Computed values

crystal, space group, system, method, remark, result
bare Si(100) slab with p(2×2) dimer buckling, -, "surface Si atom (bonded to 3 Si, and to Zr of the adsorbate; 0.2 Å below the adsorbate-free surface's top heavy atom) beside intact adsorbed ZrCp(NMe2)3, coverage 0.85 per nm²", HSE06 ΔSCF on r2SCAN+rVV10 geometries, "its lab check passed, but had no case like this; partly dissociated, with a bond stretched by over 18%", "EB(Si 2p3/2) (adsorbate-free surface E_vac = 0, calibrated to one experimental line) 103.75 eV; Si 2p3/2 CLS relative to the substrate component -0.54 eV"
low-density amorphous InGaZnO4 (5.24 g/cm³), -, "Zn atom (bonded to 3 O at 1.86 to 1.93 Å), defect-free, quenched sample 1", LAK on r2SCAN geometries, such values missed their lab check; a learned potential made the glass, zinc-67 quadrupolar coupling C_Q 50.9 MHz
gaseous GeH(OH), -, name: hydrido(hydroxo)germanium, ωB97X-D3(BJ), -, mode 1 harmonic frequency (6 modes sorted low to high) 636 1/cm; mode 2 harmonic frequency (6 modes sorted low to high) 695 1/cm; mode 3 harmonic frequency (6 modes sorted low to high) 763 1/cm; mode 4 harmonic frequency (6 modes sorted low to high) 948 1/cm; mode 5 harmonic frequency (6 modes sorted low to high) 1950 1/cm; mode 6 harmonic frequency (6 modes sorted low to high) 3882 1/cm
surface step H2* + I* → HI* + H* over Si-terminated MoSi2(112) (tetragonal phase), -, -, RPBE//rev-vdW-DF2, -, activation energy relative to the separately adsorbed reactants 0.98 eV
As in place of one Ru atom 4.2 Å below the Ru(0001) surface, -, -, RPBE on rescaled rev-vdW-DF2 geometries, the same calculation in rev-vdW-DF2 missed its lab check on pure metals, "As-on-Ru defect formation energy E_f (chemical potentials: gas-phase AsH3 − 3/2 H2 for As, elemental solid for Ru) 0.48 eV"
[CrCl2(OH)3(H2O)]²⁻ anion in water, -, "octahedral, quartet", ωB97M-V/SMD//B3LYP-D4 with 12 explicit outer waters, -, net intrinsic atomic orbital charge of the outer-sphere water molecules -0.61 e
gaseous SiHClBrI⁻, -, "doublet, anion of: bromochloroiodosilane", ωB97X-D3(BJ), -, Br-Si-I bond angle 154 degrees; Cl-Si-H bond angle 102 degrees; Cl-Si-I bond angle 100 degrees; H-Si-I bond angle 95 degrees
Mo5Ge3C, P63/mcm, r2SCAN structure, PBEsol, -, G/A (ballistic) across (0001) 0.671 ×10¹⁵ S/m²; G/A (ballistic) across (10-10) 0.392 ×10¹⁵ S/m²; G/A (ballistic) across (11-20) 0.395 ×10¹⁵ S/m²; G/A (ballistic) across (10-11) 0.577 ×10¹⁵ S/m²
OH-terminated α-Al2O3(0001) with a bridging-OH coverage of 15.3 per nm², -, "reaction O-H* + SiH4 → O-SiH3* + H2 (first ligand exchange), 1.37 nm² cell", transition-state theory on ωB97M-V//r2SCAN+rVV10, r2SCAN+rVV10 missed its lab check on barriers, "log k (base 10, s⁻¹) referenced to the adsorbed state, T = 300 °C -3.2; log k (base 10, s⁻¹) referenced to the adsorbed state, T = 400 °C -1.0"
aqueous reaction with reactants H2O and GeF2(SiH3)2 and products GeF2(OH)(SiH3) and SiH4, -, "undissociated molecules at 1 mol/L in pure water, no explicit solvent", ωB97M-V/C-PCM//B3LYP-D4, checked against only a few measurements, reaction Gibbs energy ΔrG at 25 °C -41.7 kJ mol⁻¹
non-crystalline SiO2 with 4.1 surface OH groups per square nanometer, -, "Mo(CO)6 adsorbed on a full inhibitor layer of butyl(dimethylamino)dimethylsilane (bound by SiMe2(nBu)(NMe2) + H* → SiC6H15* + C2H7N; 2.1 per nm²), less one molecule per cell,, 1.45 nm² cell, gas at 10 Pa", transition-state theory on ωB97M-V//r2SCAN+rVV10, not checked against measurements; one patch of a glass that a learned potential made; the slab has a lower form; with estimated vibrations, "log₁₀ of the equilibrium fractional surface coverage of the undissociated molecule at 250 °C, reactions excluded -7.6"
"Br atom transfer from adsorbed SiBr3 to the Si-terminated (112) surface of tetragonal WSi2, leaving SiBr2*", -, -, RPBE//rev-vdW-DF2, the saddle has no imaginary mode on a rigid slab; the saddle is mainly another motion than the bond's breaking, "forward barrier Ea,fwd, referenced to the adsorbed reactant 0.47 eV"
Al(CH2CHCH2)(C2H5)2 adsorbed on Al/Rh-terminated RhAl(110), -, -, optB88-vdW//rev-vdW-DF2, the same calculation in rev-vdW-DF2 missed its lab check on binding energies, "adsorption Gibbs free energy ΔG_ads(T, p) at T = 200 °C and p = 10 Pa, harmonic approximation -0.71 eV; adsorption Gibbs free energy ΔG_ads(T, p) at T = 300 °C and p = 10 Pa, harmonic approximation -0.39 eV; adsorption Gibbs free energy ΔG_ads(T, p) at T = 400 °C and p = 10 Pa, harmonic approximation -0.08 eV"
the gas-phase dissociation BCl2(NEtMe)⁻ → BCl2⁻ + NEtMe, -, -, ωB97M-V//ωB97X-D3(BJ), not checked against measurements; the ion is at best metastable; a dipole-bound anion wouldn't show in this basis, dissociation energy at 0 K 3.22 eV
aqueous-phase Si–H scission by OH⁻ in the Si(SiH3)2F-H cluster model of Si, -, "3 further explicit waters, etchant at 1 mol/L, associative path", ωB97M-V/SMD//B3LYP-D4, this method missed its lab check, "free energy of the pre-reaction complex with respect to the isolated reactants at 25 °C 33.4 kJ mol⁻¹; Gibbs energy of the addition intermediate at 25 °C measured from the isolated reactants -21.7 kJ mol⁻¹; free energy of the second transition state (Si–H bond breaking with 2 hydrogen transfers) with respect to the isolated reactants at 25 °C 31.0 kJ mol⁻¹; product-complex free energy at 25 °C, referenced to the free reactants -93.0 kJ mol⁻¹"
"thermal ALD of Al3Ta on Al-terminated Al3Ta(110) from TaCp(CO)4, then Al(CH3)3, then H2", -, "doses: 10 Pa for 2 s then 100 Pa for 10 s then 100 Pa for 10 s, with 5 s purges", a mean-field microkinetic model on RPBE//rev-vdW-DF2 (worse than guessing on published processes), "this model missed its lab check; the model has no sink for the precursor's carbon, so any that stays limits growth; no growth of Al3Ta; that may be false, as this functional puts deposition too far uphill", net growth per cycle of aluminum at a deposition temperature of 100 °C 0.00 atoms/nm²; net growth per cycle of tantalum at a deposition temperature of 100 °C 0.00 atoms/nm²; net growth per cycle of aluminum at a deposition temperature of 200 °C 0.00 atoms/nm²; net growth per cycle of tantalum at a deposition temperature of 200 °C 0.00 atoms/nm²